Simulation summary

When AgCu₂Sn (space group P6̄m2) is calculated with r2SCAN, the near-Fermi-level density of states (DOS, window half-width ≈ 0.2 eV) is 0.415 states/eV per atom and the mean carrier speed at the Fermi energy is 9.254 10⁵ m/s.